According to the study of adsorption in HSE06 (starting from r²SCAN's structures), a (010)-oriented Ag2 Hg1 S3 Se1 Si1 surface (Cm, no. 8) (remark: at this coverage) has a HSE06-calculated hydrogen adsorption energy ΔE_H of 0.33 eV.
According to the study of adsorption in HSE06 (starting from r²SCAN's structures), the (001) surface of W3Be2B2 (Immm) (remark: on one of two sides that nearly tie) has a HSE06-calculated hydrogen adsorption energy ΔE_H of -0.582 eV.